DFT results

vdW-DF3-opt2 gives cubic AsTe (Fm-3m) a V/N of 25.9 Å³/atom.